Simulation summary

Compound; System; Method; Remark; Result
amorphous Si3N4 with 4.3 NH2 and 4.3 NH per nm²; "reaction [C2H3O2]* + Ru(tmm)(CO)3 → [C2H3O2]Ru(tmm)(CO)2* + CO (Ru(tmm)(CO)3 = tricarbonyl(trimethylenemethane)ruthenium) at a full inhibitor layer of acetic acid (bound by AcOH + NH2* → C2H3O2* + NH3; 4.3 per nm²), 1.16 nm² cell, gas at 10 Pa"; transition-state theory on ωB97M-V//r²SCAN+rVV10; "not checked against measurements; an unconfirmed saddle; its edge-sharing tetrahedra may be unusually reactive; one patch of a glass that a learned potential made; the slab has a lower form; with estimated vibrations"; "Arrhenius activation energy referenced to the adsorbed state at 250 °C 1.88 eV; log10 k_fwd (k_fwd in s⁻¹, adsorbed reactant) at 250 °C -4.6; base-10 logarithm of the reverse rate coefficient in s⁻¹ at 250 °C 7.1; log10 of the probability of reaction per gas-surface collision at 250 °C -16.3"
methylated amorphous SiO2 as a model for SiOCH, with 2.8 Si–CH3 nm⁻² and 1.4 OH nm⁻²; "reaction Si(nBu)(OH)3 → C4H11O3Si* + H* (by O-H scission, opening one of the surface's Si-O bonds; Si(nBu)(OH)3 = butyltrihydroxysilane), 1.45 nm² surface unit cell, gas-phase pressure of 10 Pa"; transition-state theory on HSE06-D3(BJ)//r²SCAN+rVV10; "r2SCAN+rVV10 missed its lab check on sticking probabilities; one patch of a glass that a learned potential made; the slab may have a lower form"; "Arrhenius activation energy referenced to the adsorbed state at 250 °C 0.78 eV; log10 k_fwd (k_fwd in s⁻¹, adsorbed reactant) at 250 °C 4.9; base-10 logarithm of the reverse rate coefficient in s⁻¹ at 250 °C 1.3; log10(forward TOF / s⁻¹) at 250 °C, without the back reaction 0.3"
a-Al2O3 (7.2 OH/nm²); "reaction O-H* + Ru(tmm)(CO)3 → O-Ru(CO)3(tmm·H)* (Ru(tmm)(CO)3 = tricarbonyl(trimethylenemethane)ruthenium) at a full inhibitor layer of (dimethylamino)trimethylsilane (bound by SiMe3(NMe2) + H* → SiC3H9* + C2H7N; 2.7 per nm²), 1.11 nm² surface unit cell, gas-phase pressure of 10 Pa"; transition-state theory on ωB97M-V//r²SCAN+rVV10; "not checked against measurements; one patch of a glass that a learned potential made; the slab has a lower form; with estimated vibrations"; "Arrhenius activation energy referenced to the adsorbed state at 250 °C 2.36 eV; log10 k_fwd (k_fwd in s⁻¹, adsorbed reactant) at 250 °C -10.8; base-10 logarithm of the reverse rate coefficient in s⁻¹ at 250 °C 4.2; log10(forward TOF / s⁻¹) at 250 °C, without the back reaction -18.4"
W (110), bare; reaction HfCl4 → HfCl3* + Cl*, 1.13 nm² surface unit cell, gas-phase pressure of 10 Pa; transition-state theory on r²SCAN+rVV10; this method missed its lab check on sticking probabilities; "Arrhenius activation energy referenced to the adsorbed state at 250 °C 0.07 eV; log10 of the first-order pre-exponential factor for reaction of the adsorbed species in s⁻¹ at 250 °C 12.2; log10 k_fwd (k_fwd in s⁻¹, adsorbed reactant) at 250 °C 11.5; log10(forward TOF / s⁻¹) at 250 °C, without the back reaction 4.1"
bare TiN(100); "reaction MoOF4 → MoOF3* + F* at a full inhibitor layer of butanethiol (bound by BuSH → C4H9S* + ½ H2; 5.6 per nm²), less one molecule per cell,, 1.78 nm² cell, gas at 10 Pa"; transition-state theory on optB88-vdW//r²SCAN+rVV10; "not checked against measurements; from a constrained structure, not a true saddle; the adsorbed precursor is ionized, so this holds only at about one per cell; the inhibitors move aside, over an unknown barrier; the reference layer relaxed to a lower form; the top may be a constrained point on the way into the layer; with estimated vibrations"; "Arrhenius activation energy referenced to the adsorbed state at 400 °C 0.11 eV; log10 k_fwd (k_fwd in s⁻¹, adsorbed reactant) at 400 °C 11.4; log10(forward TOF / s⁻¹) at 400 °C, without the back reaction 4.1"
amorphous HfO2 with 6.7 OH per nm²; "reaction O-H* + Hf(NMe2)4 → O-Hf(NMe2)3* + HNMe2 (Hf(NMe2)4 = tetrakis(dimethylamido)hafnium) at a full inhibitor layer of hexamethyldisilazane (bound by SiMe3(NHSiMe3) + H* → SiC3H9* + SiC3H11N; 2.5 per nm²), less one molecule per cell,, 1.19 nm² cell, gas at 10 Pa"; transition-state theory on r²SCAN+rVV10; "not checked against measurements; from a constrained structure, not a true saddle; one patch of a glass that a learned potential made; the top may be a constrained point on the way into the layer; with estimated vibrations"; "Arrhenius activation energy referenced to the adsorbed state at 250 °C 0.17 eV; log10 of the first-order pre-exponential factor for reaction of the adsorbed species in s⁻¹ at 250 °C 12.1; log10 k_fwd (k_fwd in s⁻¹, adsorbed reactant) at 250 °C 10.4; base-10 logarithm of the reverse rate coefficient in s⁻¹ at 250 °C 11.6; log10 of the probability of reaction per gas-surface collision at 250 °C -0.2"
Ru (0001), bare; "reaction Ru(EtCp)(dmpd) → C14H19Ru* + H* (by C-H scission; Ru(EtCp)(dmpd) = (2,4-dimethylpentadienyl)(ethylcyclopentadienyl)ruthenium) at a full inhibitor layer of aniline (bound by aniline → C6H6N* + ½ H2; 1.9 per nm²), 1.57 nm² surface unit cell, gas-phase pressure of 10 Pa"; transition-state theory on optB88-vdW//r²SCAN+rVV10; "not checked against measurements; with estimated vibrations"; "Arrhenius activation energy referenced to the adsorbed state at 250 °C 0.40 eV; log10 k_fwd (k_fwd in s⁻¹, adsorbed reactant) at 250 °C 10.1; base-10 logarithm of the reverse rate coefficient in s⁻¹ at 250 °C 7.1; log10 of the probability of reaction per gas-surface collision at 250 °C 0.0"